First-principles data

KLiZnO2 (space group C2/m) was studied in MACE-MPA-0 (machine-learned potential), where its formation energy equals -1.64 eV/atom.
YbPdPt4 (space group Cmmm) was studied in LAK (remark: doubtful: it includes the strain energy of another functional's geometry), where its formation energy equals -0.61 eV/atom.
A Sb atom occupying a S lattice site (Sb_S) (next to 1 As and 3 Bi) in Bi3AsS6 (space group Cmc21) (1 of 24 replaced) was studied in BLYP (remark: doubtful: it includes the strain energy of another functional's geometry), where its substitution energy equals 1.27 eV.
Within MACE-MPA-0 (machine-learned potential), ZrTi4Co (space group P4/mmm) (remark: without LO-TO splitting) is found to have a highest zone-center phonon of 275 cm-1.
Mg7ZnO8 (space group Cm) was studied in B1WC, where its computed widest gap near the Fermi level equals 4.345 eV and its computed gap between filled and empty levels equals 4.345 eV.
Within r²SCAN+rVV10, Ir6Al2B (111) (space group Fm-3m) (slab thickness = 18.1 Å) is found to have a surface energy of 2.74 J/m2.
Within HSE06+D3(BJ), BiGaSnTe (space group R3m) is found to have a density of states within about 0.4 eV of the Fermi level of 0.065 states/eV per atom.
BaPdZnSb2 (space group P4/nmm) was studied in DFT-PBEsol, where its lattice constant a equals 4.764 Å, its lattice constant c equals 10.74 Å, its density equals 7.527 g/cm³, its mean distance to the nearest neighbour equals 2.884 Å and its shortest distance between two atoms equals 2.681 Å.
Within rVV10, a 2D sheet of PdSnSe4 (space group C2/m) (4-layer slab) is found to have an ionization potential of 5.46 eV.
A Hf atom occupying a Ta lattice site (Hf_Ta) (site 2 of 3) in Ta2NbW3 (space group C2/m) (1 of 12 replaced) was studied in DFT-PBEsol, where its density of states within about 0.4 eV of the Fermi level equals 0.751 states/eV per atom.
Within DFT-r2SCAN, the (010) surface of Y3C (space group Immm) (7.4 Å film) is found to have a mean distance to the nearest neighbour of 2.416 Å, a distance between the film's outermost nuclei of 5.075 Å and a shortest distance between two atoms of 2.327 Å.
A Zn atom occupying an In lattice site (Zn_In) (4-fold site) in In3O4 (space group I41/amd) (1 of 12 replaced) was studied in PET-MAD-S 1.6 (machine-learned potential), where its substitution energy equals -0.32 eV.